Computed values

compound & case & method & remark & log10(k$_{1}$/s⁻¹), forward step, T = 200 °C & log10(k$_{1}$/s⁻¹), forward step, T = 300 °C & log10(k$_{1}$/s⁻¹), forward step, T = 400 °C & log10 of the reverse rate constant in s⁻¹ at 300 °C, per site at unit coverages \\
\hline
reaction cyclo[C(CH2CH3)(O)CHCHCHCHCH]* → PhEt* + O* on Ru(0001) & PhEt: ethylbenzene & harmonic transition-state theory on RPBE//rev-vdW-DF2 & - & 8.4 & 9.2 & 9.8 & -2.4 \\
MoO$_{2}$(C$_{2}$H$_{5}$)Cl* → MoO$_{2}$Cl* + C$_{2}$H$_{5}$* on Mo(110) & - & harmonic transition-state theory on RPBE//rev-vdW-DF2 & the barrier may be too low, as DFT didn't follow the whole path; an earlier saddle may be higher & 8.6 & 9.3 & 9.8 & 6.1 \\